At the DFT (r2SCAN) level, CdNa7 (Fm-3m, #225) shows a r2SCAN London penetration depth λL in the clean limit, including any SOC correction of 46 nm, a ξ0 (clean limit, r2SCAN + any SOC correction) of 2819 nm, a λ⟨ω²⟩ of 33 meV² and a logarithmic average phonon frequency ω_log in r2SCAN, including any spin-orbit correction of 5.3 meV. At the DFT (r2SCAN) level, Zn3NiY3Ge2 (P-62m, #189) shows a r2SCAN London penetration depth λL in the clean limit, including any SOC correction of 83 nm, a ξ0 (clean limit, r2SCAN + any SOC correction) of 3516 nm, a λ⟨ω²⟩ of 98.1 meV² and a logarithmic average phonon frequency ω_log in r2SCAN, including any spin-orbit correction of 14.8 meV. At the DFT (r2SCAN) level, Sc4CO (Imma, #74) shows a r2SCAN London penetration depth λL in the clean limit, including any SOC correction of 79 nm, a ξ0 (clean limit, r2SCAN + any SOC correction) of 2630 nm, a λ⟨ω²⟩ (r2SCAN, with any SOC correction) of 410 meV² and a logarithmic average phonon frequency ω_log in r2SCAN, including any spin-orbit correction of 30.0 meV. According to DFT (r2SCAN), CuRh3 (I4/mmm, #139) has a r2SCAN London penetration depth λL in the clean limit, including any SOC correction of 40 nm, a ξ0 (clean limit, r2SCAN + any SOC correction) of 3362 nm, a λ⟨ω²⟩ (r2SCAN, with any SOC correction) of 154 meV² and an electron-phonon-coupling-weighted log-average phonon energy of 19.6 meV. At the DFT (r2SCAN) level, Ga3Co (P4_2/mnm, #136) shows a r2SCAN London penetration depth λL in the clean limit, including any SOC correction of 94 nm, a ξ0 (clean limit, r2SCAN + any SOC correction) of 1362 nm, a λ⟨ω²⟩ (r2SCAN, with any SOC correction) of 91 meV² and a logarithmic average phonon frequency ω_log in r2SCAN, including any spin-orbit correction of 10.6 meV. At the DFT (r2SCAN) level, ZnLa6Si2 (Immm, #71) shows a r2SCAN London penetration depth λL in the clean limit, including any SOC correction of 159 nm, a ξ0 (clean limit, r2SCAN + any SOC correction) of 183 nm, a λ⟨ω²⟩ (r2SCAN, with any SOC correction) of 64 meV², a logarithmic average phonon frequency ω_log in r2SCAN, including any spin-orbit correction of 7.1 meV and a superconducting thermodynamic critical field Bc at T = 0 K of 9 mT. According to DFT (r2SCAN), AlZr3O (Cmcm, #63) has a r2SCAN London penetration depth λL in the clean limit, including any SOC correction of 65 nm, a ξ0 (clean limit, r2SCAN + any SOC correction) of 897 nm, a λ⟨ω²⟩ (r2SCAN, with any SOC correction) of 276 meV² and a logarithmic average phonon frequency ω_log in r2SCAN, including any spin-orbit correction of 20.7 meV. At the DFT (r2SCAN) level, AlZr3N (Cmcm, #63) shows a r2SCAN London penetration depth λL in the clean limit, including any SOC correction of 62 nm, a ξ0 (clean limit, r2SCAN + any SOC correction) of 1670 nm, a λ⟨ω²⟩ (r2SCAN, with any SOC correction) of 302 meV², a logarithmic average phonon frequency ω_log in r2SCAN, including any spin-orbit correction of 22.7 meV and a superconducting thermodynamic critical field Bc at T = 0 K of 2 mT. According to DFT (r2SCAN), Ga10NiLa3 (Pmmm, #47) has a r2SCAN London penetration depth λL in the clean limit, including any SOC correction of 71 nm, a ξ0 (clean limit, r2SCAN + any SOC correction) of 1224 nm, a λ⟨ω²⟩ of 80.5 meV² and a logarithmic average phonon frequency ω_log in r2SCAN, including any spin-orbit correction of 10.1 meV. According to DFT (r2SCAN), Rh8Ru (I4/mmm, #139) has a r2SCAN London penetration depth λL in the clean limit, including any SOC correction of 35 nm, a ξ0 (clean limit, r2SCAN + any SOC correction) of 3776 nm, a λ⟨ω²⟩ (r2SCAN, with any SOC correction) of 176 meV² and an electron-phonon-coupling-weighted log-average phonon energy of 21.6 meV. According to DFT (r2SCAN), alpha-Ti3SiC2 has a r2SCAN London penetration depth λL in the clean limit, including any SOC correction of 54 nm, a ξ0 (clean limit, r2SCAN + any SOC correction) of 1969 nm, a λ⟨ω²⟩ (r2SCAN, with any SOC correction) of 604 meV² and a logarithmic average phonon frequency ω_log in r2SCAN, including any spin-orbit correction of 29.8 meV. At the DFT (r2SCAN) level, ZrY3N4 (Cmmm, #65) shows a r2SCAN London penetration depth λL in the clean limit, including any SOC correction of 48 nm, a ξ0 (clean limit, r2SCAN + any SOC correction) of 5866 nm, a λ⟨ω²⟩ (r2SCAN, with any SOC correction) of 644 meV² and an electron-phonon-coupling-weighted log-average phonon energy of 37.0 meV.